First-principles data

nickel (space group Fm-3m), substitutional Sn (Ni site) at the 1/2⟨110⟩ dislocation of edge character, 1/2⟨110⟩(111) slip system, dislocation line along ⟨112⟩, one defect every 8.7 Å along the dislocation
functional: RPBE
distance between Sn and its closest neighboring atom in the bulk: 2.59 angstrom
Lowdin charge of Sn, bulk: -0.65 e
Hirshfeld moment on the Sn atom in the bulk crystal: 0.05 μB